DFT results

tetragonal V₃Ni₂ in I4/mmm, uniaxial strain ε = +1% along [001] by r²SCAN+rVV10 -> density of states N(E) averaged over approximately EF ± 0.2 eV 0.849 states/eV per atom, E(ε) − E(0) 1.133 meV per atom, σ_uniaxial (tensile > 0) 3.115 GPa
CaAg5Si in P4/mmm by HSE12s -> density of states N(E) averaged over approximately EF ± 0.2 eV 0.236 states/eV per atom
hexagonal TaAl in P6₃/mmc by vdW-DF2 -> density of states N(E) averaged over approximately EF ± 0.2 eV 0.506 states/eV per atom, average vF 5.572 10⁵ m/s, direction-averaged ωp 5.096 eV, Drude ħω_p (ab-plane component) 5.758 eV, Drude plasma frequency for light polarized along c 3.406 eV, ρ0λ averaged over transport directions 11.69 10⁻¹⁶ Ω m²
hexagonal Ti₆BSb₂ in P6̄2m by LDA -> density of states N(E) averaged over approximately EF ± 0.2 eV 0.483 states/eV per atom
hexagonal TiMoTe₄ in P6̄m2 by rVV10 -> density of states N(E) averaged over approximately EF ± 0.2 eV 0.347 states/eV per atom, VRH shear modulus G 19.14 GPa, E_VRH 49.02 GPa, C11 90.71 GPa, C12 31.93 GPa, C13 16.96 GPa
Zr4RuCu in Cmmm, +1% biaxial strain in the (100) plane by GGA-PBEsol -> density of states N(E) averaged over approximately EF ± 0.2 eV 0.645 states/eV per atom, E(ε) − E(0) 2.223 meV per atom, average in-plane stress (tensile positive) 1.893 GPa
tetragonal IrRhIn₂ in P4/mmm by HSE -> density of states N(E) averaged over approximately EF ± 0.2 eV 0.362 states/eV per atom, average vF 5.519 10⁵ m/s
RuRhCdSn in F-43m by SOGGA11 -> density of states N(E) averaged over approximately EF ± 0.2 eV 0.375 states/eV per atom, average vF 6.301 10⁵ m/s, VRH shear modulus G 65.34 GPa, E_VRH 171.4 GPa, C11 224.7 GPa, C12 115.0 GPa
CdLa2N2 in I4/mmm by GGA-PBEsol -> density of states N(E) averaged over approximately EF ± 0.2 eV 0.284 states/eV per atom, VRH shear modulus G 58.39 GPa, E_VRH 145.9 GPa, C11 174.5 GPa, C12 79.25 GPa, C13 61.81 GPa
D019 Ni₃Sn by r²SCAN+rVV10 -> density of states N(E) averaged over approximately EF ± 0.2 eV 0.558 states/eV per atom
CaRh3InGe in P-6m2 by AM05 (remark: doubtful) -> density of states N(E) averaged over approximately EF ± 0.2 eV 0.721 states/eV per atom
hexagonal TaPdSi in P6̄2m, lattice parameters set to ZrPdSi values by LDA -> density of states N(E) averaged over approximately EF ± 0.2 eV 0.854 states/eV per atom
Mo3CuAl4 in P4/mmm by r²SCAN+SOC -> density of states N(E) averaged over approximately EF ± 0.2 eV 0.542 states/eV per atom
YZnGa3 in I4mm by rVV10 -> density of states N(E) averaged over approximately EF ± 0.2 eV 0.248 states/eV per atom
tetragonal LuCo₂Ge₂ in I4/mmm, uniaxial strain ε = +1.5% along [001] by MS-B86bl -> density of states N(E) averaged over approximately EF ± 0.2 eV 0.378 states/eV per atom
tetragonal BiIn in P4/mmm by LDA -> density of states N(E) averaged over approximately EF ± 0.2 eV 0.562 states/eV per atom, average vF 9.433 10⁵ m/s
tetragonal ScZrRh₂ in P4/mmm by HISS+SOC -> density of states N(E) averaged over approximately EF ± 0.2 eV 0.367 states/eV per atom
cubic NiSb₂ (nickel diantimonide) in Fm3̄m by WC -> density of states N(E) averaged over approximately EF ± 0.2 eV 0.357 states/eV per atom, average vF 5.822 10⁵ m/s
tetragonal CaRuGa₂ in P4/mmm by SCAN -> density of states N(E) averaged over approximately EF ± 0.2 eV 0.319 states/eV per atom, average vF 5.273 10⁵ m/s
Sr3Zn4 in Immm by GGA-PBEsol -> density of states N(E) averaged over approximately EF ± 0.2 eV 0.837 states/eV per atom, VRH shear modulus G 12.07 GPa, E_VRH 31.94 GPa, Poisson's ratio from the Hill-averaged bulk and shear moduli 0.323, longitudinal sound velocity vl (polycrystalline) 3.193 km s⁻¹, isotropic aggregate VS 1.634 km s⁻¹
orthorhombic WRuAl₂ in Amm2, lattice parameters set to WRuIr₂ values by HSE -> density of states N(E) averaged over approximately EF ± 0.2 eV 0.566 states/eV per atom
orthorhombic NbMo₂ in Cmcm, at p = 4 GPa by TM -> density of states N(E) averaged over approximately EF ± 0.2 eV 0.505 states/eV per atom
cubic Al₂RuCu in Fm3̄m by r²SCAN+rVV10 -> density of states N(E) averaged over approximately EF ± 0.2 eV 0.375 states/eV per atom, average vF 7.259 10⁵ m/s, direction-averaged ωp 6.580 eV, ρ0λ averaged over transport directions 8.925 10⁻¹⁶ Ω m²
cubic MgPdCuGe in F4̄3m by SCAN -> density of states N(E) averaged over approximately EF ± 0.2 eV 0.268 states/eV per atom, average vF 9.611 10⁵ m/s